Simulation summary

Calculations on BaBi₂O₅ [Cmcm] with r²SCAN yield a transmittance of daylight through a film 10 nm thick of 87 %, a plasmonic quality −ε1/ε2 at 633 nm of 0.00, a reflectance at 633 nm of 31 %, a contrast of the reflectance between polarisations at 633 nm of 57 points, a mean ε2 of the transitions between bands from 800 to 2500 nm of 10.3 and a mean absorption of a small sphere in water from 700 to 1350 nm of 6.3 μm² per μm³. With r²SCAN, we obtain for Hg2SnGeAs4 [I-4] a transmittance of daylight through a film 10 nm thick of 36 %, a plasmonic quality −ε1/ε2 at 633 nm of 0.00, a reflectance at 633 nm of 41 %, a contrast of the reflectance between polarisations at 633 nm of 5 points and a redness a* less yellowness b* of 5.8.